Simulation summary

formula; space group; case; theory; IP [eV]
Li2Cu2TiS4; I-42m, no. 121; (001) surface, t_film = 22.5 Å; HISS; 4.81